Calculated properties

When thermal ALD of Mo on Mo(110) from MoCl5, then (CH3)2NNH2 (doses: 10 Pa for 2 s then 100 Pa for 10 s, with 5 s purges) is calculated with a mean-field microkinetic model on optB88-vdW//rev-vdW-DF2 (worse than guessing on published processes) (remark: this model missed its lab check; no growth of Mo, with solid MoCl2 favoured; that may be false, as this functional puts deposition too far uphill), the net growth per cycle (GPC) of Mo at 100 °C is 0.00 atoms/nm², the net growth per cycle (GPC) of Mo at 200 °C is 0.00 atoms/nm², the net growth per cycle (GPC) of Mo at 300 °C is 0.00 atoms/nm² and the net growth per cycle (GPC) of Mo at 400 °C is 0.00 atoms/nm².